{"compound": "monoclinic HfO₂", "space_group": "P2₁/c, monoclinic", "system": "Lu–Ta complex (LuHf–TaHf), charge -1, spin 1/2, about C1 symmetry, nucleus: O with 1 Ta at 2.03 Å and 2 Hf at 2.07 to 2.12 Å, 2.03 Å from the atom with the most spin", "method": "r2SCAN on HSE06 geometries", "remark": "in a test radical the isotropic part was over 25% off the all-electron value", "isotropic ¹⁷O HFCC [MHz]": 0.10, "¹⁷O anisotropic HFCC A_aniso (A∥ = A_iso + 2A_aniso) [MHz]": -2.98}
{"compound": "α-cristobalite SiO2(101) with 4.9 single silanols per nm²", "system": "band of the C-C stretch of CH bonded to two C and Hf (the lower in wavenumber of 2 such; one mode per cell) at the reacting site after the step O-Hf(C5H5)(NMe2)(OH)* + H2O → O-Hf(C5H5)(OH)2* + HNMe2 (earlier: HfCp(NMe2)3 binds at O-H and loses NMe2 as HNMe2, then H2O replaces the grafted group's NMe2 with OH, releasing HNMe2), 1.6 nm² cell", "method": "DFT (PBEsol)", "remark": "not checked against measurements; the product may have lower forms", "out-of-plane IR intensity per cell [km/mol]": 0.2}